First-principles data

DFT (r2SCAN) run on Ca4MgSn3 intermetallic (I4/mcm), (1 0 1) facet finished: surface energy = 0.79 J/m2